DFT results

## RbTbCdTe<sub>3</sub> [Cmcm, no. 63]
r2SCAN+rVV10 shifted to the HSE06 gap results
n (E ∥ a, λ = 589 nm): 2.97
index of refraction for b-polarized light (589 nm): 2.70
n (E ∥ c, λ = 589 nm): 2.91

## Na2HfGeSe4 [P2/m]
r2SCAN shifted to the HSE06 gap results
n(589 nm, E ⊥ ab): 2.78
index of refraction for b-polarized light (589 nm): 4.13
n (E ∥ a, λ = 589 nm): 4.48

## NaBr<sub>11</sub> [P-1, no. 2]
r2SCAN+rVV10 shifted to the HSE06 gap results
index of refraction at 589 nm along a principal axis tilted 43° from b: 2.34
n(589 nm) at 21° from c: 2.66
589 nm refractive index along an indicatrix axis inclined at 42° to a: 2.87

## tetragonal K2SnCl6 [P4/mnc]
r2SCAN+rVV10 shifted to the HSE06 gap results
refractive index for 589 nm light polarised normal to the c axis: 1.77
n (E ∥ c, λ = 589 nm): 1.76
measured: K2SnCl6 (cubic, Fm-3m): refractive index 1.657 (at 589 nm)